With DFT (r2SCAN), we obtain for barium tetrafluoroborate (I4/m) an electronic permittivity of 1.70.

With DFT (r2SCAN), we obtain for cubic potassium fluorosilicate an electronic permittivity of 1.89.

With DFT (r2SCAN), we obtain for wolframite-type scandium tantalate an electronic permittivity of 4.66, a lowest optical vibration at Γ of 116 cm⁻¹, a highest vibration at Γ, with the longitudinal shift of 835 cm⁻¹ and a mean frequency of the polar vibrations of 273 cm⁻¹.

Calculations on MgLuF5 (C2/c) with DFT (r2SCAN) yield an electronic permittivity of 2.07, a lowest optical vibration at Γ of 60 cm⁻¹ and a highest vibration at Γ, with the longitudinal shift of 651 cm⁻¹.

Calculations on Cs2GeBrCl3 (Aem2) with DFT (r2SCAN) yield an electronic permittivity of 3.72.

With DFT (r2SCAN), we obtain for PmTaO4 (P2/c) an electronic permittivity of 4.32, a lowest optical vibration at Γ of 109 cm⁻¹, a highest vibration at Γ, with the longitudinal shift of 828 cm⁻¹ and a mean frequency of the polar vibrations of 233 cm⁻¹.

With DFT (r2SCAN), we obtain for Ca3RuC4N4 (R3m) an electronic permittivity of 5.17.

Calculations on Ba2HoTaO6 (I4/m) with DFT (r2SCAN) yield an electronic permittivity of 4.28, a lowest optical vibration at Γ of 25 cm⁻¹, a highest vibration at Γ, with the longitudinal shift of 822 cm⁻¹ and a mean frequency of the polar vibrations of 136 cm⁻¹.

With DFT (r2SCAN), we obtain for calcium azide (Fddd) an electronic permittivity of 3.01, a lowest optical vibration at Γ of 64 cm⁻¹ and a highest vibration at Γ, with the longitudinal shift of 2258 cm⁻¹.

Calculations on Sn2ZrO6 (Pnnm) with DFT (r2SCAN) yield an electronic permittivity of 4.25, a lowest optical vibration at Γ of 82 cm⁻¹ and a highest vibration at Γ, with the longitudinal shift of 766 cm⁻¹.

With DFT (r2SCAN), we obtain for NaAu3Se2 (P-3m1) an electronic permittivity of 7.70, a lowest optical vibration at Γ of -35 cm⁻¹ and a highest vibration at Γ, with the longitudinal shift of 247 cm⁻¹.

With DFT (r2SCAN), we obtain for lithium perrhenate (I4_1/a) an electronic permittivity of 3.05, a lowest optical vibration of 66 cm⁻¹, a highest vibration at Γ, with the longitudinal shift of 992 cm⁻¹ and a frequency of Li in step with its own copies of 220 cm⁻¹.

Calculations on VKTeO6 (C2) with DFT (r2SCAN) yield an electronic permittivity of 4.42, a lowest optical vibration of 12 cm⁻¹, a highest vibration at Γ, with the longitudinal shift of 972 cm⁻¹, a largest principal refractive index of 2.19 and a largest principal Born charge of V of 9.31 e.

With DFT (r2SCAN), we obtain for Al2Be3Na2F14 (P2_1) an electronic permittivity of 1.72.

Calculations on niobium dioxide chloride (P2_1/m) with DFT (r2SCAN) yield an electronic permittivity of 3.93.

With DFT (r2SCAN), we obtain for hexagonal elpasolite Cs2NaAlF6 (R-3m) an electronic permittivity of 2.17, a lowest optical vibration at Γ of 58 cm⁻¹ and a highest vibration at Γ, with the longitudinal shift of 636 cm⁻¹.

Calculations on Sr2TlAsTe4 (Cm) with DFT (r2SCAN) yield an electronic permittivity of 10.73.

With DFT (r2SCAN), we obtain for Sr3Ru(CN)4 (P1) an electronic permittivity of 5.14.

With DFT (r2SCAN), we obtain for NaAsSe2 (Cc) an electronic permittivity of 6.02, a lowest optical vibration at Γ of 43 cm⁻¹, a highest vibration at Γ, with the longitudinal shift of 298 cm⁻¹ and a mean frequency of the polar vibrations of 122 cm⁻¹.

With DFT (r2SCAN), we obtain for Tl2SrO2 (P-3m1) an electronic permittivity of 6.10, a lowest optical vibration at Γ of 32 cm⁻¹ and a highest vibration at Γ, with the longitudinal shift of 442 cm⁻¹.

With DFT (r2SCAN), we obtain for K2SiH6 (P63mc) an electronic permittivity of 2.95, a lowest optical vibration at Γ of 74 cm⁻¹ and a highest vibration at Γ, with the longitudinal shift of 1819 cm⁻¹.

With DFT (r2SCAN), we obtain for tetragonal TlInTe2 (I4/mcm) an electronic permittivity of 10.59, a lowest optical vibration at Γ of 15 cm⁻¹ and a highest vibration at Γ, with the longitudinal shift of 186 cm⁻¹.

Calculations on NbOI2 (C2) with DFT (r2SCAN) yield an electronic permittivity of 6.85.

With DFT (r2SCAN), we obtain for h-boron nitride (P6_3/mmc) an electronic permittivity of 3.84. When it is measured, the electronic permittivity is 4.95 (hexagonal, in the basal plane).

With DFT (r2SCAN), we obtain for UBaNa2OS4 (Pm) an electronic permittivity of 6.13, a lowest optical vibration of 34 cm⁻¹, a highest vibration at Γ, with the longitudinal shift of 641 cm⁻¹ and a frequency of Na in step with its own copies of 131 cm⁻¹.

With DFT (r2SCAN), we obtain for Cs3TlF6 (P21/c) an electronic permittivity of 2.28, a lowest optical vibration at Γ of 27 cm⁻¹ and a highest vibration at Γ, with the longitudinal shift of 445 cm⁻¹.

With DFT (r2SCAN), we obtain for GaSi2P (R3m) an electronic permittivity of 10.86, a lowest optical vibration at Γ of 100 cm⁻¹, a highest vibration at Γ, with the longitudinal shift of 512 cm⁻¹ and a polar coupling factor 1/ε∞ − 1/ε0 of 0.0071.

Calculations on AuKS (Cmcm) with DFT (r2SCAN) yield an electronic permittivity of 4.55.

Calculations on LiNaTeO4 (Pmc2_1) with DFT (r2SCAN) yield an electronic permittivity of 3.10, a lowest optical vibration at Γ of 80 cm⁻¹, a highest vibration at Γ, with the longitudinal shift of 803 cm⁻¹, a lowest polar vibration of 166 cm⁻¹ and a static birefringence of 1.33.

With DFT (r2SCAN), we obtain for WTiLi2O6 (Pnn2) an electronic permittivity of 5.04, a lowest optical vibration at Γ of -110 cm⁻¹ and a highest vibration at Γ, with the longitudinal shift of 869 cm⁻¹.

Calculations on tetragonal tungsten(VI) oxide (P4/ncc) with DFT (r2SCAN) yield an electronic permittivity of 5.90, a lowest optical vibration of -128 cm⁻¹, a highest vibration at Γ, with the longitudinal shift of 1077 cm⁻¹, a largest principal refractive index of 2.59 and a largest principal Born charge of W of 10.86 e. In the lab, WO3 (P21/c) shows an electronic permittivity of 5 (300 K).

With DFT (r2SCAN), we obtain for BeBrCl (Cmc2_1) an electronic permittivity of 3.05.